Formula; Symmetry; Case; Theory; Electronic DOS in a window of about ±0.2 eV centered on the Fermi energy [states/eV per atom]
Ti6CuTe2(10-10) surface; P-62m; film 12.2 angstroms in thickness; PBEsol; 1.447
La5AgZn4; -; (110) film, about 8 Å thick, with Li for the outermost Ag; SOGGA; 1.030